crystal, system, theory, remark, result
the aqueous cleavage of the Si-O bond of Si(OH)3-OH by H3PO4, "1 further explicit water, etchant at 1 mol/L, associative path", ωB97M-V/SMD//B3LYP-D4, this method missed its lab check, "overall free-energy barrier ΔG‡ (25 °C, largest climb from the reactants or any earlier minimum) 56.3 kJ mol⁻¹; log10 of the reaction rate per bond in 1/s from the Eyring equation at 25 °C with 1 M etchant 2.9; log_10 of the per-bond second-order Eyring rate constant (M⁻¹ s⁻¹) at 25 °C in the dilute limit 2.9"
aqueous oxidation of the Si-Si bond of SiH2(OH)-SiH2BH3⁻ (a cluster model of boron-doped silicon) by peracetic acid, "3 further explicit waters, etchant at 1 mol/L, a second alternative to the lowest path found, one-step oxidation", PBE0-D3(BJ)/SMD//B3LYP-D4, this method missed its lab check, "overall free-energy barrier ΔG‡ (25 °C, largest climb from the reactants or any earlier minimum) 85.5 kJ mol⁻¹"
aqueous cleavage of the Si-O bond of Si(OH)3-OC2H5 (a cluster model of deposited SiO2) by water, "3 additional explicit water molecules, pure water, associative pathway, not the lowest one found", LC-ωPBE-D3(BJ)/SMD//B3LYP-D4, this method missed its lab check, "overall free-energy barrier ΔG‡ (25 °C, largest climb from the reactants or any earlier minimum) 93.7 kJ mol⁻¹"
aqueous Si-N bond rupture in Si(NH₂)₂(OH)-NHSiH₃ (cluster model of Si3N4) through O-attack by NH₂OH, "associative alternative to the lowest reaction path identified, at 1 M etchant with 3 more explicit waters", r²SCAN-D4/SMD//B3LYP-D4, this method missed its lab check; ωB97M-V's Si-N barriers are far below those from measured etch rates, "overall free-energy barrier ΔG‡ (25 °C, largest climb from the reactants or any earlier minimum) 51.7 kJ mol⁻¹"